DFT results

1. Cs2Au3Sn2 (P21/c): DFT-r2SCAN net spin moment 0.00 μ_B/atom
2. Zr-Ti compound ZrTi2 (P6/mmm, No. 191): DFT-r2SCAN net spin moment 0.00 μ_B/atom
3. monoclinic Pt3Si: DFT-r2SCAN net spin moment 0.00 μ_B/atom
4. WCr2 (Fd-3m): DFT-r2SCAN net spin moment 0.00 μ_B/atom
5. Li-Cu-Au compound LiCu4Au3 (P4/mmm, No. 123): DFT-r2SCAN net spin moment 0.00 μ_B/atom
6. Ir2ZnSi (Fm-3m): DFT-r2SCAN net spin moment 0.00 μ_B/atom
7. Bi2GeIn4Te (I-42m, No. 121): r2SCAN+rVV10 net spin moment 0.00 μ_B/atom
8. barium chromium hafnium oxide Ba24CrHf5O36 (P-1, No. 2): r2SCANh (remark: the magnetic order is undecided) net spin moment 0.03 μ_B/atom
9. Zn3WN4 (Pmn21): DFT-r2SCAN net spin moment 0.00 μ_B/atom
10. Bi2OsO6 (C2/c): DFT-r2SCAN net spin moment 0.00 μ_B/atom
11. double perovskite Ca2MnReO6 (P21/c): DFT-r2SCAN net spin moment 0.00 μ_B/atom
12. La6SbI8 (R-3): r2SCAN+rVV10 net spin moment 0.00 μ_B/atom
13. scandium zinc germanide Sc2Zn3Ge (Pmc21, No. 26): DFT-r2SCAN net spin moment 0.00 μ_B/atom
14. potassium lead selenide KPb31Se32 (Pm-3m, No. 221): r2SCAN+rVV10 net spin moment 0.00 μ_B/atom
15. Ta-Mo compound Ta2Mo (I4/mmm, No. 139): DFT-r2SCAN net spin moment 0.00 μ_B/atom
16. tetragonal thallium indium telluride: r2SCANh net spin moment 0.00 μ_B/atom